DFT-HSE06 run on gallium substituting for silicon near the interface of amorphous SiO₂ on amorphous InGaZnO₄, 5.7 Å from interface 1 in a-SiO₂, coordinated by 4 O (remark: one site in one model; this method missed its lab check) finished: unrelaxed trap level (0 → -1, initial-state geometry) above the valence band top of amorphous InGaZnO₄ = 2.53 eV, E(q = -1, geometry of q = 0) − E(q = -1, relaxed geometry) = 1.82 eV, configuration-coordinate difference ΔQ between the 0 and -1 charge states = 5.1 amu^½ Å